DFT results

With r2SCAN-D4/SMD//B3LYP-D4, we obtain for the hydrolysis of the Si–H bond of the silicon cluster model Si(SiH3)3-H in water (extra explicit H2O: 6, medium: pure water, path: associative, not the lowest found) (remark: this method missed its lab check) an activation free energy at 25 °C (largest rise from the reactants or any earlier minimum) of 130.8 kJ/mol.

Calculations on an adlayer of atomic Cu on Al/Cu-terminated θ-CuAl2(101) (A = 1.41 nm²) with optB88-vdW//rev-vdW-DF2 (remark: not checked against measurements; the surface itself rearranges; at best metastable in rev-vdW-DF2; lies above a mixture of thinner and denser layers in rev-vdW-DF2; may be far too high, as forms that rebuild the surface were set aside) yield an adsorbate formation energy averaged over the layer, 14.9 nm⁻², taking Cu(s) as the zero of energy for Cu of 0.17 eV and an adsorbate formation energy averaged over the layer, 21.3 nm⁻², taking Cu(s) as the zero of energy for Cu of 0.10 eV.

Calculations on the reaction MoHCp(CO)3* → MoHCp(CO)2* + CO* on Mo(110) precovered with 1.7 (Cp) per nm² (A = 1.75 nm²) with rev-vdW-DF2 (remark: this method missed its lab check on clean surfaces' barriers; an earlier saddle may be higher) yield an apparent activation energy relative to the gas-phase reactant of -5.51 eV.

With hybrid DFT (HSE06), we obtain for the Sb–In complex (SbSn–InSn) in rutile tin dioxide (P42/mnm) (charge +1, spin 1/2, about Cs symmetry, nucleus: Sn with 6 O at 2.01 to 2.17 Å, 2.17 Å from the atom with the most spin) a net spin within the atom's Voronoi cell of -0.006 electrons, a Ns↑ − Ns↓ in the atom's PAW sphere of -0.003 electrons, a p contribution to the site's PAW-sphere spin magnetisation of -0.006 electrons, a d-orbital spin population in the atom's PAW sphere of -0.003 electrons and an atomic f spin population ρf (PAW sphere) of 0.001 electrons.

Calculations on the aqueous half-reaction [TiCl(OH)(H2O)4]²⁺ + e⁻ ⇌ [TiCl(OH)(H2O)4]⁺ with r2SCAN-D4/SMD//B3LYP-D4 with no outer waters and a literature proton hydration energy (remark: the same calculation in ωB97M-V/SMD missed its lab check; the method's mean absolute error on like measurements is 0.26 V) yield a standard reduction potential vs. SHE of 0.29 V.

With r2SCAN+rVV10, we obtain for (Sr,Nb)-codoped HfO2 in the non-polar Pbcn phase, with Sr on 6.25% and Nb on 12.5% of cation sites (relaxed lattice parameters and positions (zero stress), one Hf26Nb4Sr2O64 SQS, no configurational averaging) an effective coordination number of Nb of 5.5, a mean bond length around Nb of 1.984 angstrom, an effective coordination number of Hf of 5.8, a mean bond length around Hf of 2.085 angstrom, an effective coordination number of Sr of 6.7 and a mean bond length around Sr of 2.438 angstrom.

With hybrid DFT (HSE06), we obtain for Cr on Hf's site in HfZrO4 (Pc) (polar orthorhombic phase, Hf and Zr in alternate (001) planes, charge 0, spin 1, about C1 symmetry, nucleus: O with 1 Cr at 1.87 Å and 2 Zr at 2.08 to 2.21 Å, 1.87 Å from the atom with the most spin) a principal component of A(¹⁷O) with the smallest absolute value of 3.72 MHz, a ¹⁷O HFC principal value Aii (second largest in magnitude) of -5.06 MHz, a largest-magnitude principal value of the ¹⁷O hyperfine tensor of 11.8 MHz and a core correction A1c to the ¹⁷O Fermi-contact hyperfine coupling of -1.61 MHz.

Calculations on Mg in place of one Ni atom 3.4 Å below the ferromagnetic Ni(100) surface with rev-vdW-DF2 (remark: this method missed its lab check on pure metals) yield a formation energy of substitutional Mg on the Ni site, referenced to solid Mg and ferromagnetic solid Ni of -0.17 eV and an energy of segregation from the corresponding site 5.2 Å deep to this site (negative if favorable) of 0.02 eV.

Calculations on Y replacing Hf near the interface of an amorphous HfO2 layer on amorphous InGaZn4O7 (0.7 Å from interface 1 in a-HfO2, coordinated by 5 O) with hybrid DFT (HSE06) (remark: one site in one model; involves a charge at which the stack's own anions bond to each other; this method missed its lab check) yield an effective electron correlation energy, U_eff, of the defect in charge state 0 of -0.13 eV.

Calculations on the band of the bend of OH bonded to Hf and two La (the lower in wavenumber of 2 such; one mode per cell) at the reacting site after the step O-H* + O-HfCl3* → (O)2HfCl2* + HCl (earlier: HfCl4 binds at O-H and loses Cl as HCl) on hydroxylated (0001) surface of hexagonal La2O3 with 10.0 OH groups per square nanometer (simulation cell of 1.2 nm²) with r2SCAN+rVV10 (remark: not checked against measurements; one of several forms of this termination; the product may have lower forms) yield a per-cell infrared absorption intensity for light polarized normal to the surface of 6.3 km/mol.

Calculations on the gas-phase formation of HfBrCl3 and HCl from HfCl4 and HBr by protonolysis with r2SCAN-D4//ωB97X-D3(BJ) (remark: the same calculation in ωB97M-V missed its lab check on activation energies) yield an enthalpy of the singlet transition state relative to the separated reactants at 298 K of 8.3 kJ/mol.

Calculations on dissociation of adsorbed Rh(hfac)(CO)2 into adsorbed Rh(hfac)(CO) and adsorbed CO on Rh(111) carrying 10.2 preadsorbed Si atoms per nm² (1.57 nm² cell, hfac: hexafluoroacetylacetonate) with harmonic transition-state theory on r2SCAN+rVV10//rev-vdW-DF2 (remark: the same calculation in rev-vdW-DF2 missed its lab check on clean surfaces' barriers; the barrier may be too high, as the path starts above the reactants' lowest state; the slab's lower magnetic state isn't used; may be too fast, as any rise to the separated fragments isn't counted) yield a log10 of the fraction of gas-phase collisions with the surface that lead to reaction at 300 °C of 0.0.

With HSE06 on r2SCAN geometries, we obtain for oxygen-doped P6₃mc InN with 2.78% substitution on the nitrogen sublattice (8.9×10²⁰ dopant atoms/cm³) (regularly spaced neutral dopants, constrained to the pristine r2SCAN cell, no SO coupling) (remark: not checked against measurements) an electron Fermi energy (EF − Ec) from the unperturbed host band structure at the same carrier concentration of 1.563 eV and a rigid-band density of states at the Fermi level of the undoped host at the same electron concentration of 1.5e+21 per eV per cm³.

Calculations on the B–As complex (BGa–AsN) in alpha-gallium nitride (charge +1, Cs symmetry, local vibrational mode: the highest of 7) with DFT (r2SCAN) yield a harmonic vibrational frequency of 816 1/cm, an ω_harm (defect B: ¹¹B → ¹⁰B) of 839 1/cm and a harmonic wavenumber after ¹⁴N → ¹⁵N isotope substitution at an N site 1.57 Å from the defect B atom of 812 1/cm.

Calculations on a Zn atom (in C2H5Zn; bonded to C, and to 3 O of the surface) of the adsorbed product of the step O-H* + ZnEt2 → O-ZnEt* + C2H6 on hydroxyl-covered monoclinic HfO2(001) with a bridging OH density of 7.6 × 10¹⁴ cm⁻² (surface concentration Γ = 0.95 nm⁻²) with r2SCAN ΔSCF on r2SCAN+rVV10 geometries (remark: its lab check passed, but had no case like this; its calibration, in a metal, may not carry over; the product may have lower forms) yield a Zn 2p3/2 BE (vs. E_vac of the adsorbate-free surface, one-point calibration to experiment) of 1026.36 eV.

With r2SCAN+rVV10, we obtain for the reaction La-O + CH3OH → La-OCH3 + H-O of one molecule with one La-O bond in amorphous La2Si2O7 (at one 2.16 Å bond picked for a low transition state and for a low product, with the attacked La bonded to 6 O, and the leaving O to 3 La at angles of 127° and 138° to the bond) (remark: a learned potential made the glass; other bonds change too; the attacked bond doesn't fully break) a zero-point energy (ZPE) contribution to the transition state energy, referenced to the isolated molecule and the empty glass of -0.04 eV and a ZPE correction to ΔE_rxn (relative to the separated gas molecule and glass) of 0.06 eV.